Task: estimate the Boltzmann equation in PET-MAD, on a structure that the potential relaxed and DFT didn't result for sodium cobalt oxide (P6₃/mmc) (temperature: 300).
Answer: 4-phonon scattering normalised by total scattering for heat-transporting modes at 300 K (phonon Boltzmann equation, MLFF) 9 % and Λ at κ_cum/κ_L = 0.5 (MLP-based phonon BTE, 300 K) 42.3 nm